Computed values

DD-RSH-CAM run on thortveitite-type indium disilicate finished: theoretical widest gap near the Fermi level = 6.637 eV, theoretical gap between filled and empty levels = 6.637 eV